Calculated properties

## F₆PbZn (R3̄, no. 148)
optB86b-vdW results
total magnetic moment per atom: 0.00 μB per atom

## double perovskite Ba2MnMoO6 (Fm-3m)
r2SCAN+U results
total magnetic moment per atom: 0.00 μB per atom